Within r2SCAN+SOC, Zn substituting for Pd in YPt5Pd2 in Pbam (1 in 8) is found to have a density of states within about 0.4 eV of the Fermi level of 0.829 states/eV per atom.
A neutral Nb vacancy in Hf3Zr3Nb2N8 in C2/m (48-atom cell) was studied in MS1, where its density of states within about 0.4 eV of the Fermi level equals 0.273 states/eV per atom.